According to harmonic transition-state theory on r2SCAN+rVV10//rev-vdW-DF2, Cl loss from SiCl3N(C(CH3)(NCH3))(CH3)* to give SiCl2N(C(CH3)(NCH3))(CH3)* + Cl* on the Ni-terminated (100) facet of δ-Ni2Si (axis order b < a < c) (remark: the same calculation in rev-vdW-DF2 missed its lab check on barriers; a lower, chelated state may have been missed; DFT didn't follow the whole path) has a log10 of the forward rate constant in s⁻¹ at 200 °C of 8.3, a log10 of the forward rate constant in s⁻¹ at 300 °C of 8.8 and a log10 of the forward rate constant in s⁻¹ at 400 °C of 9.3.